Relaxed structures from a DFT study of BaTiO3 (P4mm); tetragonal perovskite structure, in tension along [101]

They can include metastable forms, forms that only their symmetry keeps from distorting, and reference structures, such as a clean host or a free molecule. Many lattices were held, and may come from another functional.

The crystal (BaTiO3), relaxed in PBEsol with its tensile strain held at 13.75% and its other strains free:
{"group": "Pm", "cell": {"a": 3.929, "b": 3.76, "c": 4.84, "beta": 93.87}, "sites": [["Ba", "1a", 0.997, 0, 0.9254], ["O", "1a", 0.4715, 0, 0.5394], ["O", "1b", 0.4827, 0.5, 0.0724], ["O", "1b", 0.9757, 0.5, 0.5229], ["Ti", "1b", 0.505, 0.5, 0.4399]]}

The crystal (BaTiO3), relaxed in PBEsol with its tensile strain held at 13.13% and its other strains free:
{"group": "Pm", "cell": {"a": 4.329, "b": 3.757, "c": 4.334, "beta": 95.31}, "sites": [["Ba", "1a", 0.0169, 0, 0.9692], ["O", "1a", 0.4575, 0, 0.5291], ["O", "1b", 0.4779, 0.5, 0.0386], ["O", "1b", 0.9482, 0.5, 0.5085], ["Ti", "1b", 0.5314, 0.5, 0.4546]]}

The crystal (BaTiO3), relaxed in PBEsol with its tensile strain held at 13.44% and its other strains free:
{"group": "Pm", "cell": {"a": 4.336, "b": 3.752, "c": 4.343, "beta": 95.41}, "sites": [["Ba", "1a", 0.0175, 0, 0.9683], ["O", "1a", 0.4572, 0, 0.5294], ["O", "1b", 0.4777, 0.5, 0.0393], ["O", "1b", 0.9477, 0.5, 0.5087], ["Ti", "1b", 0.5319, 0.5, 0.4544]]}

The crystal (BaTiO3), relaxed in PBEsol with its tensile strain held at 13.44% and its other strains free:
{"group": "Pm", "cell": {"a": 3.934, "b": 3.764, "c": 4.817, "beta": 93.83}, "sites": [["Ba", "1a", 0.997, 0, 0.9272], ["O", "1a", 0.4715, 0, 0.5388], ["O", "1b", 0.4827, 0.5, 0.0711], ["O", "1b", 0.9757, 0.5, 0.5225], ["Ti", "1b", 0.5052, 0.5, 0.4404]]}

The crystal (BaTiO3), relaxed in PBEsol with its tensile strain held at 13.13% and its other strains free:
{"group": "Pm", "cell": {"a": 3.941, "b": 3.768, "c": 4.789, "beta": 93.82}, "sites": [["Ba", "1a", 0.997, 0, 0.9295], ["O", "1a", 0.4714, 0, 0.5383], ["O", "1b", 0.4826, 0.5, 0.0695], ["O", "1b", 0.9754, 0.5, 0.5217], ["Ti", "1b", 0.5056, 0.5, 0.441]]}

The crystal (BaTiO3), relaxed in PBEsol with its tensile strain held at 12.81% and its other strains free:
{"group": "Pm", "cell": {"a": 4.32, "b": 3.762, "c": 4.324, "beta": 95.2}, "sites": [["Ba", "1a", 0.0163, 0, 0.9698], ["O", "1a", 0.4579, 0, 0.5287], ["O", "1b", 0.478, 0.5, 0.0381], ["O", "1b", 0.9488, 0.5, 0.5083], ["Ti", "1b", 0.531, 0.5, 0.4551]]}

The crystal (BaTiO3), relaxed in PBEsol with its tensile strain held at 12.81% and its other strains free:
{"group": "Pm", "cell": {"a": 3.949, "b": 3.771, "c": 4.76, "beta": 93.82}, "sites": [["Ba", "1a", 0.9971, 0, 0.9319], ["O", "1a", 0.4711, 0, 0.5377], ["O", "1b", 0.4826, 0.5, 0.0679], ["O", "1b", 0.975, 0.5, 0.5207], ["Ti", "1b", 0.5062, 0.5, 0.4418]]}

The crystal (BaTiO3), relaxed in PBEsol with its tensile strain held at 12.5% and its other strains free:
{"group": "Pm", "cell": {"a": 3.957, "b": 3.775, "c": 4.733, "beta": 93.78}, "sites": [["Ba", "1a", 0.9973, 0, 0.934], ["O", "1a", 0.4709, 0, 0.5371], ["O", "1b", 0.4826, 0.5, 0.0664], ["O", "1b", 0.9744, 0.5, 0.5201], ["Ti", "1b", 0.5068, 0.5, 0.4423]]}

The crystal (BaTiO3), relaxed in PBEsol with its tensile strain held at 8.75% and its other strains free:
{"group": "Pm", "cell": {"a": 4.213, "b": 3.825, "c": 4.213, "beta": 93.83}, "sites": [["Ba", "1a", 0.0085, 0, 0.9778], ["O", "1a", 0.4638, 0, 0.5227], ["O", "1b", 0.4793, 0.5, 0.0307], ["O", "1b", 0.9557, 0.5, 0.507], ["Ti", "1b", 0.5247, 0.5, 0.4617]]}

The crystal (BaTiO3), relaxed in PBEsol with its tensile strain held at 11.25% and its other strains free:
{"group": "Pm", "cell": {"a": 4.279, "b": 3.785, "c": 4.281, "beta": 94.69}, "sites": [["Ba", "1a", 0.0133, 0, 0.973], ["O", "1a", 0.46, 0, 0.5265], ["O", "1b", 0.4785, 0.5, 0.0352], ["O", "1b", 0.9514, 0.5, 0.5075], ["Ti", "1b", 0.5288, 0.5, 0.4578]]}

The crystal (BaTiO3), relaxed in PBEsol with its tensile strain held at 11.87% and its other strains free:
{"group": "Amm2", "cell": {"a": 3.776, "b": 5.811, "c": 6.331}, "sites": [["Ba", "2a", 0, 0, 0.9718], ["O", "2a", 0, 0, 0.5273], ["O", "4e", 0.5, 0.2359, 0.272], ["Ti", "2b", 0.5, 0, 0.4566]]}

The crystal (BaTiO3), relaxed in PBEsol with its tensile strain held at 12.18% and its other strains free:
{"group": "Pm", "cell": {"a": 4.305, "b": 3.772, "c": 4.305, "beta": 95.01}, "sites": [["Ba", "1a", 0.0152, 0, 0.971], ["O", "1a", 0.4587, 0, 0.5277], ["O", "1b", 0.4783, 0.5, 0.0369], ["O", "1b", 0.9497, 0.5, 0.5081], ["Ti", "1b", 0.5302, 0.5, 0.4564]]}

The crystal (BaTiO3), relaxed in PBEsol with its tensile strain held at 12.18% and its other strains free:
{"group": "Pm", "cell": {"a": 3.969, "b": 3.779, "c": 4.697, "beta": 93.82}, "sites": [["Ba", "1a", 0.9975, 0, 0.9372], ["O", "1a", 0.4702, 0, 0.5363], ["O", "1b", 0.4826, 0.5, 0.0642], ["O", "1b", 0.9738, 0.5, 0.5191], ["Ti", "1b", 0.5078, 0.5, 0.4433]]}

The crystal (BaTiO3), relaxed in PBEsol with its tensile strain held at 11.87% and its other strains free:
{"group": "Pm", "cell": {"a": 4.261, "b": 3.777, "c": 4.332, "beta": 94.9}, "sites": [["Ba", "1a", 0.0122, 0, 0.9693], ["O", "1a", 0.46, 0, 0.5283], ["O", "1b", 0.4789, 0.5, 0.0387], ["O", "1b", 0.9528, 0.5, 0.5085], ["Ti", "1b", 0.528, 0.5, 0.4551]]}

The crystal (BaTiO3), relaxed in RPBE with its tensile strain held at 1% and its other strains free:
{"group": "Pm", "cell": {"a": 4.222, "b": 3.961, "c": 4.226, "beta": 91.02}, "sites": [["Ba", "1a", 0.9814, 0, 0.0056], ["O", "1a", 0.5176, 0, 0.4686], ["O", "1b", 0.0322, 0.5, 0.4808], ["O", "1b", 0.5053, 0.5, 0.9538], ["Ti", "1b", 0.4636, 0.5, 0.5232]]}

The crystal (BaTiO3), relaxed in RPBE with its tensile strain held at 2.5% and its other strains free:
{"group": "Pm", "cell": {"a": 4.262, "b": 3.935, "c": 4.27, "beta": 91.59}, "sites": [["Ba", "1a", 0.008, 0, 0.9776], ["O", "1a", 0.4661, 0, 0.5206], ["O", "1b", 0.4811, 0.5, 0.0356], ["O", "1b", 0.9514, 0.5, 0.5055], ["Ti", "1b", 0.5254, 0.5, 0.4607]]}

The crystal (BaTiO3), relaxed in RPBE with its tensile strain held at 1.75% and its other strains free:
{"group": "Pm", "cell": {"a": 4.243, "b": 3.947, "c": 4.247, "beta": 91.3}, "sites": [["Ba", "1a", 0.0066, 0, 0.9793], ["O", "1a", 0.4675, 0, 0.5193], ["O", "1b", 0.481, 0.5, 0.0341], ["O", "1b", 0.9528, 0.5, 0.5053], ["Ti", "1b", 0.5241, 0.5, 0.462]]}

The crystal (BaTiO3), relaxed in RPBE with its tensile strain held at 1.38% and its other strains free:
{"group": "Pm", "cell": {"a": 4.234, "b": 3.954, "c": 4.235, "beta": 91.17}, "sites": [["Ba", "1a", 0.9804, 0, 0.0061], ["O", "1a", 0.5184, 0, 0.468], ["O", "1b", 0.033, 0.5, 0.481], ["O", "1b", 0.5053, 0.5, 0.9533], ["Ti", "1b", 0.4628, 0.5, 0.5237]]}

The crystal (BaTiO3), relaxed in RPBE with its tensile strain held at 5% and its other strains free:
{"group": "Pm", "cell": {"a": 4.318, "b": 3.892, "c": 4.359, "beta": 92.44}, "sites": [["Ba", "1a", 0.0122, 0, 0.9708], ["O", "1a", 0.4624, 0, 0.5251], ["O", "1b", 0.4812, 0.5, 0.0416], ["O", "1b", 0.9478, 0.5, 0.5065], ["Ti", "1b", 0.5285, 0.5, 0.456]]}

The crystal (BaTiO3), relaxed in RPBE with its tensile strain held at 7.5% and its other strains free:
{"group": "Pm", "cell": {"a": 4.039, "b": 3.867, "c": 4.83, "beta": 92.2}, "sites": [["Ba", "1a", 0.9959, 0, 0.9285], ["O", "1a", 0.4702, 0, 0.5359], ["O", "1b", 0.4876, 0.5, 0.0721], ["O", "1b", 0.9669, 0.5, 0.5219], ["Ti", "1b", 0.5114, 0.5, 0.4417]]}

The crystal (BaTiO3), relaxed in RPBE with its tensile strain held at 3.75% and its other strains free:
{"group": "Pm", "cell": {"a": 4.297, "b": 3.913, "c": 4.308, "beta": 92.02}, "sites": [["Ba", "1a", 0.0106, 0, 0.9749], ["O", "1a", 0.464, 0, 0.5227], ["O", "1b", 0.4809, 0.5, 0.0381], ["O", "1b", 0.9491, 0.5, 0.5057], ["Ti", "1b", 0.5273, 0.5, 0.4586]]}

The crystal (BaTiO3), relaxed in RPBE with its tensile strain held at 4.37% and its other strains free:
{"group": "Pm", "cell": {"a": 4.31, "b": 3.902, "c": 4.33, "beta": 92.23}, "sites": [["Ba", "1a", 0.0116, 0, 0.9732], ["O", "1a", 0.4631, 0, 0.5239], ["O", "1b", 0.481, 0.5, 0.0396], ["O", "1b", 0.9482, 0.5, 0.5059], ["Ti", "1b", 0.5281, 0.5, 0.4574]]}

The crystal (BaTiO3), relaxed in RPBE with its tensile strain held at 6.25% and its other strains free:
{"group": "Pm", "cell": {"a": 4.08, "b": 3.882, "c": 4.704, "beta": 92.13}, "sites": [["Ba", "1a", 0.9972, 0, 0.9395], ["O", "1a", 0.4692, 0, 0.5329], ["O", "1b", 0.4867, 0.5, 0.0647], ["O", "1b", 0.9646, 0.5, 0.5183], ["Ti", "1b", 0.5142, 0.5, 0.4446]]}

The crystal (BaTiO3), relaxed in RPBE with its tensile strain held at 5.63% and its other strains free:
{"group": "Pm", "cell": {"a": 4.124, "b": 3.887, "c": 4.61, "beta": 92.21}, "sites": [["Ba", "1a", 0.9994, 0, 0.9483], ["O", "1a", 0.4679, 0, 0.5311], ["O", "1b", 0.4856, 0.5, 0.0587], ["O", "1b", 0.9616, 0.5, 0.5147], ["Ti", "1b", 0.5175, 0.5, 0.4471]]}

The crystal (BaTiO3), relaxed in RPBE with its tensile strain held at 5.32% and its other strains free:
{"group": "Pm", "cell": {"a": 4.322, "b": 3.886, "c": 4.374, "beta": 92.55}, "sites": [["Ba", "1a", 0.0125, 0, 0.9697], ["O", "1a", 0.462, 0, 0.5258], ["O", "1b", 0.4812, 0.5, 0.0425], ["O", "1b", 0.9475, 0.5, 0.5066], ["Ti", "1b", 0.5288, 0.5, 0.4553]]}

The crystal (BaTiO3), relaxed in RPBE with its tensile strain held at 5.32% and its other strains free:
{"group": "Pm", "cell": {"a": 4.339, "b": 3.886, "c": 4.357, "beta": 92.56}, "sites": [["Ba", "1a", 0.9724, 0, 0.0151], ["O", "1a", 0.5249, 0, 0.4612], ["O", "1b", 0.0401, 0.5, 0.4802], ["O", "1b", 0.5057, 0.5, 0.9451], ["Ti", "1b", 0.4569, 0.5, 0.5304]]}
